Computed values

monoclinic Ga3Cr7 [C2/m] (+1.5% uniaxial deformation along [010]) was studied in PBEsol (remark: doubtful), where its average DOS within approximately ±0.2 eV of the Fermi level equals 0.504 states/eV per atom, its spin polarization ratio near the Fermi energy equals -17.66 %, its maximum local spin moment equals 1.900 μB, its strain energy per atom equals 1.499 meV atom⁻¹ and its stress along the uniaxial loading direction (positive for tension) equals 2.776 GPa.
orthorhombic In2Au [Pnma] ((100)-plane biaxial strain: +1.6%, cell clamped out of plane) was studied in r2SCAN, where its average DOS within approximately ±0.4 eV of the Fermi level equals 0.396 states/eV per atom, its strain energy per atom equals 5.370 meV atom⁻¹ and its average in-plane stress (tensile positive) equals 2.245 GPa.
Within r2SCAN, trigonal AlGa5N3As3 [P3m1] ((0001) in-plane biaxial strain of +1.2%) is found to have an average DOS within approximately ±0.4 eV of the Fermi level of 0.090 states/eV per atom, a strain energy per atom of 3.112 meV atom⁻¹ and an average in-plane stress (tensile positive) of 2.541 GPa.
Within HSE06, Ag3BiSe4 [P-43m] is found to have a calculated energy band gap of 0.00 eV.